Calculated properties

We ran DFT (r2SCAN) on KCr2F6 (Fm-3m, No. 225) and found that its mass per unit volume is 3.41 g cm⁻³, its atomization energy per atom is 4.46 eV per atom and its DOS at the Fermi level is 0.248 per eV per atom. When Cs2CeI6 (P4/mnc) is calculated with DFT-PBE, the mass per unit volume is 4.20 g cm⁻³ and the atomization energy per atom is 2.92 eV per atom. When ThAsS (P4/nmm) is calculated with DFT-PBE, the mass per unit volume is 8.33 g cm⁻³, the E_compound − E_competing phases is -28 meV/atom, the atomization energy per atom is 5.66 eV per atom and the DOS at the Fermi level is 0.35 per eV per atom. We ran r²SCAN+rVV10 on K2PbCuCl6 (P2_1/c, No. 14) and found that its mass per unit volume is 3.55 g cm⁻³, its E_compound − E_competing phases is 49 meV/atom and its atomization energy per atom is 3.26 eV per atom. When B2 IrGa is calculated with DFT-PBE, the mass per unit volume is 15.23 g cm⁻³, the E_compound − E_competing phases is 4 meV/atom, the atomization energy per atom is 5.34 eV per atom and the DOS at the Fermi level is 0.29 per eV per atom. When AsTeS (P2_1/c, No. 14) is calculated with r²SCAN+D4, the mass per unit volume is 4.67 g cm⁻³ and the E_compound − E_competing phases is 88 meV/atom. We ran DFT-PBE on NaNbSe2 (P6_3/mmc, No. 194) and found that its mass per unit volume is 5.48 g cm⁻³, its E_compound − E_competing phases is -49 meV/atom and its atomization energy per atom is 4.35 eV per atom. We ran DFT (r2SCAN) on KFeS2 (P21/c) and found that its mass per unit volume is 2.68 g cm⁻³, its E_compound − E_competing phases is 25 meV/atom and its atomization energy per atom is 3.87 eV per atom. Measurements on KFeS2 (C2/c) find a density of 2.66 g/cm³ (X-ray density, X-ray diffraction). When O'3-NaNiO2 (C2/m) is calculated with r²SCAN+U, the mass per unit volume is 4.80 g cm⁻³. Measurements on NaNiO2 (C2/m) find a density of 4.72 g/cm³ (monoclinic low-temperature form). We ran DFT (r2SCAN) on UMo2Ir17 (R-3m, No. 166) and found that its mass per unit volume is 20.85 g cm⁻³, its E_compound − E_competing phases is 66 meV/atom, its atomization energy per atom is 7.10 eV per atom and its DOS at the Fermi level is 0.82 per eV per atom. We ran DFT (r2SCAN) on cubic double perovskite Rb2NaBiF6 and found that its mass per unit volume is 4.73 g cm⁻³, its E_compound − E_competing phases is 16 meV/atom and its atomization energy per atom is 3.85 eV per atom. We ran r²SCAN+U on LiMn2InO4 (Cmmm) and found that its mass per unit volume is 5.58 g cm⁻³ and its E_compound − E_competing phases is 16 meV/atom. We ran r²SCAN+rVV10 on K5TlS3 (Imm2, No. 44) and found that its mass per unit volume is 2.78 g cm⁻³, its E_compound − E_competing phases is 37 meV/atom and its atomization energy per atom is 2.90 eV per atom. When Ti5VIr2 (P-4m2, No. 115) is calculated with DFT (r2SCAN), the mass per unit volume is 9.17 g cm⁻³, the E_compound − E_competing phases is 38 meV/atom, the atomization energy per atom is 5.90 eV per atom and the DOS at the Fermi level is 0.81 per eV per atom. We ran DFT (r2SCAN) on Hf3Ru2Pt7 (P4/mmm) and found that its mass per unit volume is 18.42 g cm⁻³, its atomization energy per atom is 6.93 eV per atom and its DOS at the Fermi level is 0.49 per eV per atom. When AgP2O6 (Pbam, No. 55) is calculated with DFT (r2SCAN), the mass per unit volume is 3.29 g cm⁻³, the E_compound − E_competing phases is -1 meV/atom and the atomization energy per atom is 4.74 eV per atom. We ran DFT (r2SCAN) on GdBiThO2 (I4mm, No. 107) and found that its mass per unit volume is 10.11 g cm⁻³, its E_compound − E_competing phases is 34 meV/atom and its atomization energy per atom is 6.50 eV per atom. When RbCdBr3 (Pnma, No. 62) is calculated with DFT-PBE, the mass per unit volume is 4.30 g cm⁻³, the E_compound − E_competing phases is 1 meV/atom and the atomization energy per atom is 2.38 eV per atom. Experimentally, it has a density of 4.68 g/cm³ (NH4CdCl3 type). We ran r²SCAN+rVV10 on La3ScSe6 (R-3c, No. 167) and found that its mass per unit volume is 5.93 g cm⁻³, its E_compound − E_competing phases is 78 meV/atom and its atomization energy per atom is 5.51 eV per atom. We ran r²SCAN+U+rVV10 on Co(OH)3 (Cm, No. 8) and found that its mass per unit volume is 3.83 g cm⁻³ and its E_compound − E_competing phases is 2 meV/atom. When Co(OH)3 (phase not stated) is measured, the density is 4.46 g/cm³. When MgMnCl4 (P2_12_12, No. 18) is calculated with r²SCAN+U, the mass per unit volume is 2.75 g cm⁻³ and the E_compound − E_competing phases is 21 meV/atom. When CsCu2Br3 (Cmcm, No. 63) is calculated with r²SCAN+rVV10, the mass per unit volume is 4.96 g cm⁻³, the E_compound − E_competing phases is 1 meV/atom and the atomization energy per atom is 3.18 eV per atom. We ran DFT (r2SCAN) on RbNaTiO3 (C2/c, No. 15) and found that its mass per unit volume is 3.80 g cm⁻³, its E_compound − E_competing phases is -29 meV/atom and its atomization energy per atom is 5.17 eV per atom. We ran DFT-PBE on Cs3TlIn2 (C2/m, No. 12) and found that its mass per unit volume is 4.53 g cm⁻³, its E_compound − E_competing phases is 18 meV/atom and its atomization energy per atom is 1.59 eV per atom. We ran r²SCAN+rVV10 on K2Os2O3F9 (R3) and found that its mass per unit volume is 5.02 g cm⁻³, its E_compound − E_competing phases is -30 meV/atom and its atomization energy per atom is 4.37 eV per atom. When TaWB8 (P-6m2, No. 187) is calculated with DFT (r2SCAN), the mass per unit volume is 8.83 g cm⁻³, the atomization energy per atom is 6.79 eV per atom and the DOS at the Fermi level is 0.25 per eV per atom. We ran DFT (r2SCAN) on EuBeSi (P6_3/mmc, No. 194) and found that its mass per unit volume is 5.33 g cm⁻³, its atomization energy per atom is 4.01 eV per atom and its DOS at the Fermi level is 0.84 per eV per atom. When ZrICl (C2/m) is calculated with r²SCAN+rVV10, the mass per unit volume is 5.20 g cm⁻³, the E_compound − E_competing phases is 26 meV/atom and the atomization energy per atom is 4.43 eV per atom. When Cs5AuTe2 (P6_3/mmc, No. 194) is calculated with DFT-PBE, the mass per unit volume is 3.70 g cm⁻³, the E_compound − E_competing phases is 34 meV/atom and the atomization energy per atom is 2.26 eV per atom. We ran DFT-PBE on NbIrGa (F-43m, No. 216) and found that its mass per unit volume is 10.67 g cm⁻³, its E_compound − E_competing phases is 73 meV/atom, its atomization energy per atom is 6.06 eV per atom and its DOS at the Fermi level is 1.53 per eV per atom. When CuFe(CO3)2 (P-1, No. 2) is calculated with r²SCANh, the mass per unit volume is 4.19 g cm⁻³. When SrHf(BO3)2 (R-3, No. 148) is calculated with DFT-PBE, the mass per unit volume is 5.11 g cm⁻³, the E_compound − E_competing phases is -18 meV/atom and the atomization energy per atom is 6.88 eV per atom.